Crystal	Space group	System	Functional	Remark	Lowest resonance frequency in phonon scattering from the phase shifts, including broad resonances [THz]
diamond (carbon)	-	point defect Y$_{C}$, q = +1	r2SCAN + T-matrix	not checked against measurements; rough, as its electronic state depends on the k-points; rough, as a distortion around the defect is nearly unstable; its structure depends on the supercell's size	1.8
alpha-alumina	R$\bar{3}$c	point defect Zn$_{Al}$, q = -1	HSE06 (partly with r2SCAN force constants) + T-matrix	not checked against measurements; the defect's scattering is probably a little low; a charged defect's resonance can depend on the cell's size	4.6
boron nitride	F$\bar{4}$3m	point defect Ni$_{i}$, charge state q = 0	PBEsol (partly with r2SCAN force constants) + T-matrix	not checked against measurements; rough, as a distortion around the defect is nearly unstable	3.0
4H-SiC	P63mc	Zn on C's site, 4H polytype, hexagonal (h) C site, charge +1, 3 unpaired electrons	PBEsol (partly with r2SCAN force constants) + T-matrix	not checked against measurements; the defect's scattering is probably a little low; a charged defect's resonance can depend on the cell's size; leaves out scattering by the defect's spin or reorientation; from a small supercell, whose images affect the defect strongly	3.8